When InP$_3$ (space group R-3m) (r2SCAN structure) is calculated with r2SCAN + spin-orbit coupling, the ballistic conductance per unit area across the (0001) plane is 0.0845 ×10¹⁵ S/m², the ballistic conductance per unit area across the (10-10) plane is 0.0824 ×10¹⁵ S/m², the ballistic conductance per unit area across the (11-20) plane is 0.0821 ×10¹⁵ S/m² and the ballistic conductance per unit area across the (10-11) plane is 0.0816 ×10¹⁵ S/m². We ran DFT (LDA) on tetragonal P42/nmc Hf$_{0.5}$Zr$_{0.5}$O$_2$ with Sn substituting 18.8% of the cations (stress-free, one quasi-random Hf13Zr13Sn6O64 cell) (remark: the same calculation in r2SCAN+rVV10 missed its lab check) and found that its ΔE relative to the polar Pca2_1 phase is 32.5 meV per formula unit. We ran r2SCAN+rVV10 on cobalt at the boron position (CoB) in hexagonal BN (remark: this charge state isn't settled) and found that its Q$_{Bader}$(Co), q = 0 is 1.22 e. When a free pair of neutral neon and platinum atoms (lowest electronic state found, relative to the separate atoms) is calculated with scalar-relativistic CCSD(T) (remark: not checked against measurements; lacks spin-orbit coupling, which matters here), the two-body interaction energy at 1.5 Å separation is 7.337 eV, the two-body interaction energy at 1.6 Å separation is 4.520 eV, the two-body interaction energy at 1.8 Å separation is 1.855 eV, the two-body interaction energy at 2 Å separation is 0.920 eV, the two-body interaction energy at 2.2 Å separation is 0.518 eV and the two-body interaction energy at 2.4 Å separation is 0.243 eV. When phosphorus at the oxygen position (PO) in ordered Hf$_{0.5}$Zr$_{0.5}$O$_2$ (space group P2$_1$) (an ordered alloy, on the 2a site with 2 Zr + 1 Hf + 1 O neighbours at a mean 2.21 Å) is calculated with G₀W₀@r2SCAN + r2SCAN relaxation energies (remark: the host's gap may be too narrow; not converged with the cell's size; not checked against measurements), the (+/3+) transition level above the valence band is 2.86 eV and the (-/+) transition level above the valence band is 3.34 eV. When the gas-phase ion-pair formation e⁻ + SnMe2F → SnMeF⁺ + CH3⁻ + e⁻ is calculated with PBE0-D3(BJ)//ωB97X-D3(BJ) (remark: not checked against measurements), the reaction threshold energy from thermochemistry at 0 K is 9.99 eV. When the Cu(111)/Si-terminated 3C-SiC(111) coincidence interface containing H (one solute atom per 0.72 nm², matched at 13:9 surface cells, rotated by 13.9°, SiC strained by -1.4% and -1.4%) is calculated with RPBE (remark: the same calculation in r2SCAN missed its lab check; an idealized interface, with no sites tried inside the SiC; the conductor would break within itself first), the solute-induced change in the work of separation per solute atom in the Rice-Wang model, solute on the Cu side after fracture (negative = embrittling) is -0.50 eV. When an O atom (bonded to 2 In, 1 Ga and 1 Zn; 2.83 Å from the defect) at an O vacancy holding one H (charge +1; as H on metal; the missing O was bonded to 1 In and 2 Ga; nearest metals Ga at 1.5 Å, Ga at 2.0 Å, In at 2.5 Å, In at 3.2 Å and Ga at 3.6 Å) in amorphous InGaZnO4 (cooled at 3 K/ps) is calculated with LAK on r2SCAN geometries (remark: such values missed their lab check; a learned potential made the glass; includes a lasting rearrangement of the glass; the sign means little, as η is near 1), the oxygen-17 quadrupolar coupling C_Q is 2.31 MHz.